According to HSE06, trigonal Zr2HfS2Se4 (P3m1) (biaxially strained by +0.75% in the (0001) plane) has a calculated bandgap of 1.10 eV.